Simulation summary

AgNaIn2Se4 in I-42m, no. 121 by r²SCAN -> theoretical smallest direct gap 0.845 eV
C2H14F4O5TeZr in P-1 by HSE06+D3(BJ) -> theoretical smallest direct gap 5.747 eV
BaTeP2O8 in C2/m, no. 12 by HSE -> theoretical smallest direct gap 4.397 eV
CdZn2SeTe2 in P3m1, no. 156 by TASK -> theoretical smallest direct gap 1.392 eV
AuCoO2 in P6_3/mmc, no. 194 by HSE -> theoretical smallest direct gap 2.394 eV
SrPb2SnTe4 in P4/mmm, no. 123, [110]–[001] shear strain: +2.25% by HSE -> theoretical smallest direct gap 1.207 eV, hole mass (harmonic mean over directions) 0.177 m_e
AlTiTaO6 in P4_2nm, no. 102 by r²SCAN -> theoretical smallest direct gap 2.452 eV
SiCl3At in Pmn2_1, no. 31 by HSE06+D3 -> theoretical smallest direct gap 4.843 eV, hole mass (harmonic mean over directions) 4.649 m_e
Hf2ZrTiSe8 in P2, no. 3, (100) biaxial strain, ε∥ = +1.6%, ε⊥ = 0 by optB88-vdW -> theoretical smallest direct gap 0.341 eV
InSbS2 in C2/m by HSE -> theoretical smallest direct gap 1.321 eV
Zr2TiSn2Se10 in P3m1, no. 156 by HSE06+D3 -> theoretical smallest direct gap 1.052 eV
Ga2Al8P4Sb5As in C2, no. 5 by r²SCAN -> theoretical smallest direct gap 1.095 eV
Ca2PbCl6 in P-31m, no. 162, biaxially strained by -1.5% in the (0001) plane by rev-vdW-DF2 -> theoretical smallest direct gap 4.006 eV
NaPb2GaO4 in I-42m by HSE -> theoretical smallest direct gap 2.107 eV, hole mass (harmonic mean over directions) 0.913 m_e
Rb2SrZn2S4 in C2/m, no. 12, keeping the Rb2CaZn2S4 lattice by HSE -> theoretical smallest direct gap 3.547 eV
Be2F3I in Cm, +0.5% uniaxial strain along [010] by rev-vdW-DF2 -> theoretical smallest direct gap 4.609 eV